Simulation summary

bare C54-phase TiSi<sub>2</sub>(001), reaction HfCl4 → HfCl4* (between the inhibitors) at a full inhibitor layer of (dimethylamino)trimethylsilane (bound by SiMe3(NMe2) → SiC3H9* + C2H6N*; 1.3 per nm²), surface cell area 1.57 nm²
functional: rev-vdW-DF2//r2SCAN+rVV10
remark: not checked against measurements; the inhibitors move aside, over an unknown barrier; the slab has a lower form; the top may be a constrained point on the way into the layer
E<sub>TS</sub> − E(separated reactants): -0.55 eV
energy barrier with respect to the adsorbed state: 0.01 eV

O at an interstitial site in a-Ga<sub>2</sub>O<sub>3</sub>, site that at defect charge 0 hosts a peroxo group, with two O–Ga bonds of 1.97 and 1.98 Å from one O and two of 1.94 and 1.95 Å from the other
functional: DFT (r2SCAN)
remark: a learned potential made the glass; not checked against measurements, and a related check on crystals missed; a single hole may be bound too weakly; one site in one model
effective electron correlation energy (U): -0.17 eV

H-saturated 4H-SiC(0001), reaction NH3(g) + H* → NH2* + H2(g) (exchange with a surface group; the two bonds swap partners) at a surface Si atom, 0.98 nm² supercell
functional: HSE06-D3(BJ)//r2SCAN+rVV10
remark: not checked against measurements
activation energy with respect to the adsorbed reactant: 1.37 eV
saddle-point energy relative to the separated reactants: 1.24 eV
barrier for the back reaction of the adsorbed products: 1.76 eV
overall energy barrier including desorption (largest rise from any state to a later one): 1.37 eV

low-density amorphous InGaZnO<sub>4</sub> (5.53 g/cm³), O atom (bonded to 1 Ga and 2 Zn; 3.23 Å from the defect) at an O vacancy (charge +2; the missing O was bonded to 1 In, 1 Ga and 1 Zn; nearest metals Ga at 1.8 Å, Zn at 1.8 Å, In at 2.2 Å, Zn at 2.8 Å and Zn at 3.3 Å)
functional: DFT (r2SCAN)
remark: not checked against measurements; a learned potential made the glass; without the cell's charged background, about 0.2 eV higher per unit of positive charge; with the core hole its sign may differ
O 1s binding energy shift in the initial-state approximation, relative to the O mean in the pristine film: -0.34 eV
ΔE<sub>B</sub>(O 1s, initial state) with respect to the same site in the defect-free cell: -0.16 eV

aqueous conversion of [Al(C2HO4)(H2O)4]²⁺ (octahedral, singlet, ligand bound by 2 carboxyl O, protonated at carboxyl O) to [Al(C2HO4)(H2O)5]²⁺ (octahedral, singlet, ligand bound by 1 carboxyl O, protonated at carboxyl O), balanced by liquid water; ligand, in any protonation state: oxalate
functional: LC-ωPBE-D3(BJ)/SMD//B3LYP-D4 with no outer waters
remark: not checked against measurements
standard Gibbs free energy change at 25 °C: 1.3 kJ mol⁻¹

VSi2 (space group P6222), Al on Si's site
functional: RPBE
remark: not checked against measurements
formation energy above that of the most favorable Al site, at the V-rich extreme where the formation energy of a native defect falls to zero: 0.00 eV
formation energy above that of the most favorable Al site, at the Si-rich extreme where the formation energy of a native defect falls to zero: 1.33 eV
formation energy above that of the most favorable Al site, for chemical potentials at the middle of their allowed range: 0.00 eV

α-aluminum oxide (space group R-3c, #167), hydrogen in an interstitial position complexed with silicon replacing aluminum, lowest formation energy configuration for each q
functional: hybrid DFT (HSE06)
remark: not checked against measurements
V<sub>rel</sub> (q = 0): 6.4 Å^3
formation energy sensitivity to equibiaxial tensile strain in the (001) plane for the defect with charge 0, ∂E<sub>form</sub>/∂ε: -296 meV/%
strain derivative of the defect formation energy for uniaxial stress along [100] (tensile strain positive), charge state 0, minimum over defect orientations: -208 meV/%
strain sensitivity of the defect formation energy under [100] uniaxial tensile stress, signed maximum over orientations (q = 0): -41 meV/%

amorphous HfO<sub>2</sub> with 6.7 OH/nm², reaction PH2(tBu) → C4H10P* + H* (by P-H scission, with the H going to the surface's O; PH2(tBu) = (tert-butyl)phosphine), surface cell area 1.19 nm²
functional: r2SCAN+rVV10
remark: not checked against measurements; one patch of a glass that a learned potential made; other bonds change too
ΔE<sub>rxn</sub> (separated reactants → adsorbed products, surface annealed): -0.20 eV

w-AlN with 18.8% Ge and 6.25% compensating vacancies on the cation sublattice, fully relaxed, single Al<sub>36</sub>Ge<sub>9</sub>N<sub>48</sub> SQS
functional: DFT (r2SCAN)
remark: not checked against measurements
a: 3.118 angstrom
lattice parameter c: 5.010 angstrom

β-silicon nitride, oxygen replacing nitrogen complexed with magnesium replacing silicon, charge +1, spin 1, on the N site with 3 Si at a mean 1.74 Å, about C1 symmetry, nucleus: Si with 4 N at 1.71 to 1.74 Å, 4.12 Å from the atom with the most spin
functional: PBEsol on HSE06 geometries
remark: the isotropic part lacks core polarization
²⁹Si a<sub>iso</sub>: 6.74 MHz
²⁹Si anisotropic hyperfine parameter b (with A∥ = a + 2b): 0.10 MHz

amorphous In-Ga oxide (In:Ga = 3:1), O atom (bonded to 3 In; to 4 In without the defect; 2.87 Å from the defect) at interstitial H (charge -1; as a hydroxyl; nearest metals Ga at 2.5 Å, In at 2.6 Å, In at 2.9 Å, Ga at 3.0 Å and In at 3.1 Å)
functional: DFT (r2SCAN)
remark: such values missed their lab check; a learned potential made the glass; metals trap two of the electrons, and in HSE06 such forms are almost never as stable as charge +1
C_Q (e²qQ/h) of ¹⁷O: 4.67 MHz
electric field gradient asymmetry parameter: 0.88

Sr<sub>3</sub>In<sub>11</sub> (space group Immm, #71), r2SCAN-relaxed structure, a < b < c
functional: r2SCAN + Boltzmann transport with a constant mean free path
remark: this method missed its lab check; a component's sign depends on the scattering that is assumed; the bands' parts of the mean Hall coefficient nearly cancel, so unequal scattering could change even its sign
low-field Hall coefficient R<sub>0</sub> for H ∥ a at T = 295 K: 1.73 ×10⁻¹⁰ m³/C
ordinary R<sub>H</sub> at 295 K (H ∥ b, low-field limit, negative if electron-like): 4.32 ×10⁻¹⁰ m³/C
ordinary Hall resistivity per unit field ρ<sub>H</sub>/B at 295 K for weak B along c (negative for electron-like conduction): -3.06 ×10⁻¹⁰ m³/C
ordinary ⟨R<sub>H</sub>⟩ (295 K, B → 0, orientation average): 0.999 ×10⁻¹⁰ m³/C

ordered Sc<sub>0.125</sub>Al<sub>0.875</sub>N (space group Cm, #8), ruthenium replacing aluminum, ordered-alloy cell, site 2a, N coordination number 4, mean interatomic distance to these N atoms 1.91 Å
functional: DD-RSH-CAM
remark: less sure for a partly filled d or f shell
double donor level (+1/+2) above E<sub>v</sub>: 1.43 eV
double donor level (+1/+2) below E<sub>c</sub>: 4.58 eV
donor level (0/+1) above E<sub>v</sub>: 3.02 eV
donor level (0/+1) below E<sub>c</sub>: 3.00 eV
acceptor level (-1/0) above E<sub>v</sub>: 3.51 eV
acceptor level (-1/0) below E<sub>c</sub>: 2.50 eV

fluorinated bixbyite In2O3(111), with 3.4 F per nm², reaction InH* + 2 F* → In vacancy + InHF2(g) at a top In atom (originally bonded to 3 O and 3 F), 1.78 nm² cell
functional: HSE06-D3(BJ)//r2SCAN+rVV10
remark: not checked against measurements; a state may be metastable
etch product desorption energy: 4.70 eV

molybdenum (space group Im-3m, #229), Ta substituting for Mo at the (112) coherent twin boundary
functional: RPBE on r2SCAN geometries
remark: not checked against measurements
ΔE<sub>seg</sub> (site adjacent to the fault plane, nearest position, negative = segregation favored): 0.022 eV

MoCl<sub>5</sub>⁺ + OH + 2e⁻ channel in electron ionization of gas-phase MoCl<sub>5</sub>(OH)
functional: B2GP-PLYP-D3(BJ)//ωB97X-D3(BJ)
remark: not checked against measurements
thermodynamic threshold (T = 0 K): 11.06 eV

ruthenium(4-1-30) slab (space group P6<sub>3</sub>/mmc, #194), vicinal surface without reconstruction, (10-10) terraces ending in two closely spaced planes, edge termination most favoured by PBEsol, whose most undercoordinated atom is 7-coordinate Ru
functional: RPBE on rescaled PBEsol geometries
remark: not checked against measurements
E<sub>vac</sub> − E<sub>F</sub>: 4.4 eV
measured: Ru (hcp, P63/mmc): work function 4.8 eV (polycrystal)

gaseous AsOCl, name: chlorooxoarsenic
functional: ωB97X-D3(BJ)
Hirshfeld charge q(As): 0.49 e
Hirshfeld charge q(O): -0.34 e
Hirshfeld charge q(Cl): -0.15 e

gaseous InMe2(CH2tBu)⁻, doublet, anion of: dimethyl(neopentyl)indium
functional: ωB97X-D3(BJ)
zero-point vibrational energy (ZPVE): 5.937 eV

α-cristobalite SiO2(101) with 4.9 single silanols per nm², Ti atom (bonded to 4 I, and to O of the surface) of intact adsorbed TiI4, coverage 0.61 per nm²
functional: PBEsol ΔSCF on r2SCAN+rVV10 geometries
remark: not checked against measurements; less sure for a transition metal in a compound
core-level Ti 2p3/2 binding-energy shift (relative to Ti bonded to 4 I in gaseous titanium tetraiodide): -0.52 eV

c-silicon, substitutional nitrogen impurity, lowest formation energy configuration for each q
functional: DFT (r2SCAN)
donor level (0/+1) above E<sub>v</sub>: 0.16 eV
∂(ε(+1/0) − E<sub>VBM</sub>)/∂P: 43 meV/GPa
d[E<sub>C</sub> − ε(+1/0)]/dP: -60 meV/GPa
measured: Si (Fd-3m): defect level below the conduction band 0.19 eV (for N, donor)

Rh adatom on free-standing 1L 1H-WS<sub>2</sub> with a V_W + 3V_S defect complex of adjacent sites, cut from the upper face, as adsorbed, incident from above, supercell with 77 atoms in the sheet
functional: HSE06+rVV10 on r2SCAN+rVV10 geometries
ε<sub>HOMO</sub> relative to E<sub>vac</sub> on the atom's side: -5.83 eV
LUMO energy referenced to vacuum at the atom-bearing face: -5.19 eV

(501)[010] STGB in C11b WSi<sub>2</sub>
functional: DFT-PBEsol
remark: not checked against measurements
GBE (grain boundary energy): 1.568 J/m²

silicon oxidation by aqueous H<sub>2</sub>O<sub>2</sub> in the cluster approximation (Si-Si bond of Si(SiH<sub>3</sub>)<sub>2</sub>(OH)-SiH<sub>3</sub>), extra explicit H2O: 3, etchant: 1 mol/L, reaction type: multistep oxidation
functional: PBE0-D3(BJ)/SMD//B3LYP-D4
remark: this method missed its lab check
maximum Gibbs energy rise from the reactants or any minimum to a later transition state at 25 °C: 89.8 kJ mol⁻¹
log10 of the pseudo-first-order Eyring rate constant per bond in s⁻¹ at 25 °C and 1 mol/L etchant: -2.9

dissociation of Ti(CH<sub>3</sub>)* into Ti(CH<sub>2</sub>)* and H* on the Si-terminated TiSi(210) surface (lattice parameters b < c < a)
functional: rev-vdW-DF2
remark: this method missed its lab check
energy barrier for the surface reaction from the adsorbed initial state: 1.02 eV

isolated neutral Pd–In atom pair, lowest electronic state found, head-on collision, vs. center-of-mass energy
functional: scalar-relativistic PBE0
remark: not checked against measurements
minimum interatomic separation R<sub>min</sub> in a collision at 1000 eV: 0.708 angstrom
minimum interatomic separation R<sub>min</sub> in a collision at 3000 eV: 0.512 angstrom

tantalum nitride (space group Fm-3m, #225), Al randomly substituted for Ta, 6% of Ta sites, equivalent to 2.9 per 100 total lattice sites
functional: LDA on PBEsol geometries
remark: the perfect host distorts too
DOS at E<sub>F</sub>: 0.30 states/(eV atom)

alpha-GeTe (space group R3m), K on Ge's site
functional: r2SCAN+rVV10
Bader charge on K for defect charge state q = -1: 0.73 e

the reaction Ir(acac)2* + H* → Ir(acac)* + Hacac* on Ir(111), Hacac: acetylacetone (enol), acac: acetylacetonate
functional: optB88-vdW//rev-vdW-DF2
remark: the same calculation in rev-vdW-DF2 missed its lab check; the saddle is only one stage's, and another may be higher; the barrier may be too low, as DFT didn't follow the whole path; DFT didn't follow the whole path
activation energy relative to the separately adsorbed reactants: 1.07 eV

fcc Ir(111) / 1 atomic plane of hcp Ti(0001) / fcc Ir(111) junction, stack listed bottom to top, 16:13:16 surface unit cells, maximum strain 1.8%, twist between close-packed rows of successive crystals 14° then 14°, leads twinned
functional: RPBE
remark: the same calculation in r2SCAN missed its lab check; an idealized interface; a layer is distorted or partly rebuilt
work of adhesion between the titanium and the upper iridium: 5.16 J/m²

monoclinic zirconium dioxide (space group P2<sub>1</sub>/c, #14), lanthanum replacing zirconium, charge +2, spin 3/2, about C1 symmetry, nucleus: Zr with 7 O at 2.01 to 2.35 Å, 6.66 Å from the atom with the most spin
functional: hybrid DFT (HSE06)
remark: a lower, rearranged state exists; the isotropic part lacks core polarization
b(⁹¹Zr) (axial hf coupling, A∥ = a + 2b): -0.44 MHz

amorphous In-Ga-Zn oxide (In:Ga:Zn = 1:1:2), Zn atom (bonded to 4 O; 3.52 Å from the defect) at interstitial H (charge -1; as a hydroxyl; nearest metals Zn at 2.5 Å, Zn at 2.6 Å, Ga at 2.9 Å, In at 3.4 Å and Ga at 3.5 Å)
functional: LAK on r2SCAN geometries
remark: such values missed their lab check; a learned potential made the glass; metals trap two of the electrons, and in HSE06 such forms are almost never as stable as charge +1
electric quadrupole interaction constant C_Q(⁶⁷Zn): -14.3 MHz